Within DFT-LDA, BiSb₇O₁₂ (space group P1, No. 1) (remark: doubtful: it includes the strain energy of another functional's geometry) is found to have an energy of formation of -1.45 eV/atom.
Within rev-vdW-DF2, Ti₄S₂Se₅Te (space group P3m1, No. 156) is found to have an energy of formation of -1.18 eV/atom.
Within r2SCAN+rVV10, Y2Ni3AlGe4 (space group P-4m2) is found to have an energy of formation of -0.72 eV/atom.
TaNbRu4 (space group P-3m1) was studied in HSE06 hybrid DFT, where its energy of formation equals -0.15 eV/atom.
Within HSE06 hybrid DFT, La₂Pd₂In (space group P4/mbm, No. 127) (remark: doubtful: it includes the strain energy of another functional's geometry) is found to have an energy of formation of -1.00 eV/atom.
Within BLYP, CaPdPO6 (space group P312) is found to have an energy of formation of -1.66 eV/atom.
FeCo3Ni3 (space group Cm) was studied in MACE-MPA-0 (machine-learned potential), where its energy of formation equals -0.01 eV/atom.
Sr₂Au₆Ge (space group Fm3̄m, No. 225) was studied in WC (remark: doubtful: it includes the strain energy of another functional's geometry), where its energy of formation equals -0.49 eV/atom.
Within rVV10, In₂Sb₂Se₃Te₃ (space group P2/m, No. 10) is found to have an energy of formation of -0.24 eV/atom.
NbRu4Al3 (space group P4/mmm) was studied in HSE06 hybrid DFT, where its energy of formation equals -0.89 eV/atom.
Y₂MnFe₃Ge₄ (space group C222, No. 21) was studied in DFT (PBEsol), where its energy of formation equals -0.53 eV/atom.
Within MACE-MPA-0 (machine-learned potential), Cd₂SnZnO₄ (space group Imm2, No. 44) is found to have an energy of formation of -1.10 eV/atom.